Simulation summary

Ba2GaNbO6 in Fm-3m, Ba vacancy; r²SCAN with HSE06 band edges; zero-phonon transition energy for electron capture by the q = -1 defect 4.02 eV; lattice reorganization energy λ (e⁻ capture, initial q = -1) 0.94 eV; mean energy of the phonons coupled to electron capture by a center of charge -1 52 meV; Huang–Rhys factor S (lower bound, electron capture, q = -1) 18.1; classical electron capture barrier ΔE_b (initial charge -1) 2.53 eV; PL peak position for radiative electron capture by the -1 charge state 3.08 eV
orthorhombic Y2TiO5 in Pnma, (001) surface, ending in YO over O, from the bulk band edges; HSE; electron affinity 1.27 eV
rhombohedral In₆MoO₁₂ (10-11) in R-3, No. 148, top layer InO₂, then In; r²SCAN; specific surface energy 1.18 J/m²
hexagonal aluminum phosphate (AlPO₄) in P6₂22, No. 180, (10-10) slab, top layer half a layer of AlP, then 2 O; r²SCAN; filled surface-state position with respect to the VB maximum 1.93 eV; bulk CBM minus lowest unoccupied surface-state energy 2.37 eV; directionally averaged tensile surface stress 2.2 N/m
B1 strontium sulfide (110), top layer half a layer of SrS, then SrS; r²SCAN+rVV10; shift of the outer Sr atoms toward the vacuum, relative to the slab midplane -0.19 Å; shift of the outer S atoms toward the vacuum, relative to the slab midplane -0.08 Å
rhombohedral indium gallium zinc oxide (ZnInGaO₄) in R3m, No. 160, Zr at the Zn position (Zr(Zn)), under the most favorable growth conditions for the defect; r²SCAN with HSE06 band edges (remark: further charges may be stable); ΔE_f(q = +2) with the Fermi energy at the VBM -4.64 eV; ΔE_f(q = +1) with the Fermi energy at the VBM -1.74 eV; ΔE_f(q = 0) with the Fermi energy at the VBM 1.24 eV
rhombohedral lanthanum aluminate in R-3c, No. 167, interstitial F diffusion, singly negative; r²SCAN; migration barrier for 3D diffusion 0.78 eV
IrP2 in P21/c, Se on P's site, site 4e at 0.34 0.62 0.13, in the growth that favours it most; r²SCAN with HSE06 band edges (remark: further charges may be stable); ΔE_f(q = +1) with the Fermi energy at the VBM -0.11 eV; ΔE_f(q = 0) with the Fermi energy at the VBM 1.02 eV
YTiₓCr₁₋ₓO₃ (x = 0.25) in Pnma, No. 62, random-alloy phase; r²SCAN+U; mean abs. μ_spin in Cr spheres 2.38 Bohr magnetons; mean abs. μ_spin in Ti spheres 0.64 Bohr magnetons
AlAs in F-43m, Sn migration by the interstitial mechanism, zinc-blende, charge +2; r²SCAN; migration barrier for 3D diffusion 0.97 eV
ferroelectric orthorhombic hafnium oxide, complex formed by Al at the Hf position and Sc at the Hf position (Al(Hf)–Sc(Hf)); PBE0 (remark: the host may rearrange around Al_Hf–Sc_Hf(0)); transition level ε(-2/0) measured from the VBM 1.94 eV
BaAs2O6 in C2/c, K on Ba's site; DD-RSH-CAM (remark: further charges may be stable); transition level ε(-1/0) measured from the VBM 2.20 eV; transition level ε(-1/0) measured down from the CBM 4.95 eV
monoclinic ordered CuAlTe₁.₅S₀.₅ (110) in C2, No. 5, top layer Cu, then Te, from the bulk band edges; HSE; valence band maximum below the vacuum level 5.43 eV
cubic perovskite SrNbO₃, neutral O vacancy (V(O)), in the oxygen-rich limit; r²SCAN; ΔE_f 6.42 eV
monoclinic ordered Hf₀.₅Zr₀.₅O₂ (001) in P2₁, No. 4, top layer O, then O and Zr, from the bulk band edges; r²SCAN; valence band maximum below the vacuum level 7.80 eV
stibivanite-2O (VSb₂O₅), (010) slab, top layer O, then Sb; r²SCAN+U; specific surface energy 0.29 J/m²